Calculated properties

At the LAK on r²SCAN geometries level, an O atom (bonded to 1 In, 1 Ga and 1 Zn; 2.12 Å from the defect) at an O vacancy (charge +2; the missing O was bonded to 1 Ga and 2 Zn; nearest metals Ga at 2.0 Å, Zn at 2.1 Å, Zn at 2.7 Å, Ga at 3.1 Å and Ga at 3.1 Å) in amorphous InGaZnO4 (cooled at 3 K/ps) (remark: such values missed their lab check; a learned potential made the glass; the structure isn't a minimum in HSE06; includes a lasting rearrangement of the glass) shows a ¹⁷O quadrupole coupling constant (C_Q) of 4.50 MHz.